Calculated properties

Formula	System	Method	Remark	Distance between the manganese solute and its closest oxygen neighbor [Å]	Distance between the manganese solute and its closest copper neighbor [Å]	Bader charge of the Mn solute [e]	Hirshfeld magnetic moment of the manganese solute [μ_B]	Site volume of the Mn solute from Voronoi tessellation [Å3]
Mn at the coincidence interface of Cu(111) with O-terminated α-quartz SiO2(0001)	most stable site, one solute atom per 0.66 nm², matched at 4:1 surface cells, rotated by 0°, SiO2 strained by 2.8% and 2.8%	r2SCAN	an idealized interface, with no sites tried inside the SiO2	1.87	2.53	1.32	4.11	13.5